DFT results

[r2SCAN shifted to the HSE06 gap] monoclinic TlTbW2O8 [C2/c] (remark: 4f levels left out): lowest photon energy with direct absorption coefficient α_dir ≥ 1 μm⁻¹ = 4.42 eV, calculated absorption onset relative to the band gap = 0.20 eV, lowest photon energy with direct absorption coefficient α_dir ≥ 10 μm⁻¹ = 4.68 eV, linear absorption coefficient (direct transitions, 589 nm) = 0.00 per μm, ideal PCE at 0.5 μm absorber thickness (direct transitions only) = 0.0 %